First-principles data

wurtzite gallium nitride, In_Ga–V_Ga pair, charge -2, spin 1/2, about Cs symmetry, nucleus: N with 2 Ga at 1.90 Å and 1 In at 2.07 Å, with the most spin by r2SCAN on HSE06 geometries -> quadrupole coupling eQVzz/h of ¹⁴N 3.54 MHz, net spin on the atom (in its Voronoi cell) 0.763 electrons
wurtzite aluminum nitride (P63mc), Ge_Al–V_Al pair, charge -1, spin 1/2, about Cs symmetry, nucleus: N with 3 Al at 1.79 to 1.80 Å, 3.4 Å from the atom with the most spin, mean of 2 alike by DD-PBE0 on HSE06 geometries (remark: the sign means little, as η is near 1) -> quadrupole coupling eQVzz/h of ¹⁴N -0.49 MHz
h-boron nitride, C_N–Mg_B pair, at the measured lattice, charge +1, spin 1/2, about Cs symmetry, nucleus: N with 3 B at 1.44 to 1.45 Å, 2.45 Å from the atom with the most spin, mean of 2 alike, the lower in isotropic coupling's size of 2 such by r2SCAN on HSE06 geometries -> quadrupole coupling eQVzz/h of ¹⁴N -0.12 MHz, net spin on the atom (in its Voronoi cell) 0.031 electrons